- gold in Fm-3m, #225, substitutional Nb on the Au site at the 1/2⟨110⟩ 60° dislocation, Burgers vector 1/2⟨110⟩, line along ⟨110⟩, glide plane (111), one defect per 8.7 Å of line: GGA-PBEsol distance r from the core center, most stable site 1.3 Å
- silicon carbide in P6_3mc, #186, C vacancy at the C core of the vacancy-type Frank partial dislocation, 4H polytype, Burgers vector 1/4[0001], line along ⟨11-20⟩, fault plane (0001), lowest core structure found, one defect per 12.3 Å of line: r²SCAN distance from the dislocation core center to the most stable site, q = 0 1.7 Å, percentage excess in Voronoi volume, in the pristine core, at its preferred site in charge state 0 -0.4 %
- indium phosphide in F-43m, #216, V_P defect at the 30° Shockley partial with In core, Burgers vector 1/6⟨112⟩, line along ⟨110⟩, glide plane (111), core structure: glide set, with its core atoms paired along the line, one defect per 16.7 Å of line: r²SCAN distance from the dislocation core center to the most stable site, q = +1 2.2 Å, percentage excess in Voronoi volume, in the pristine core, at its preferred site in charge state +1 -0.8 %
- gallium nitride in P6_3mc, #186, N_i at the ⟨c⟩ screw threading dislocation core, Burgers vector [0001], line along [0001], lowest core structure found, one defect per 10.4 Å of line: r²SCAN distance from the dislocation core center to the most stable site, q = +1 0.3 Å, percentage excess in Voronoi volume, in the pristine core, at its preferred site in charge state +1 -0.5 %
- molybdenum in Im-3m, #229, Mo occupying an interstitial site at a ⟨100⟩ dislocation of edge character, Burgers vector ⟨100⟩, line along ⟨011⟩, glide plane (011), one defect per 8.9 Å of line: GGA-PBEsol distance r from the core center, most stable site 1.3 Å, excess Voronoi cell volume at its preferred segregation site in the solute-free core 10.8 %